Calculated properties

According to HSE06-D3(BJ)//r2SCAN+rVV10 with a ωB97M-V cluster correction, the etch step (*Si)CF3 + HF(g) → *SiF + CHF3(g) (HF breaking the last C-Si back bond; once the site has reacted with 2 F2; C in place of the reacting Si atom) on F-terminated Si(100)-(2×1) (one F per dimer atom) (1.18 nm² surface cell) (remark: not checked against measurements) has a ΔE_ads prior to reaction (< 0 when bound) of -0.26 eV.
According to HSE06-D3(BJ)//r2SCAN+rVV10, the etch step (*O)3Si(CH3) + HCl(g) → (*O)3SiCl + CH4(g) (HCl replacing CH3) on α-cristobalite SiO2(101) with 4.9 Si-CH3 per nm² (1.63 nm² surface cell) (remark: not checked against measurements) has a ΔE_ads prior to reaction (< 0 when bound) of -0.34 eV, a ΔE_rxn with reactants and products at infinite separation of -1.07 eV, an energy of the adsorbed products relative to the separated reactants of -1.16 eV and a desorption energy of the gas-phase product of 0.09 eV.